Simulation summary

TlGaSiO4 [P31c] by r²SCAN + spin-orbit coupling -> r2SCAN band gap with spin-orbit coupling 4.24 eV
Rb2AuF6 [C2/m] by r2SCAN -> absolute value of the spin moment μS at the Au site (SOC included) 0.39 μB
KNaTcBr6 [P-31c] by r²SCAN+rVV10 -> magnetic moment 0.00 Bohr magnetons per atom
RbSc(SeO3)(SeO4) [R-3m] by r2SCAN -> band-gap shift per unit pressure 21.4 meV/GPa, theoretical dE_g/d ln V -0.45 eV, theoretical direct-gap volume deformation potential aV -0.70 eV, modulus of hydrostatic compression 21.1 GPa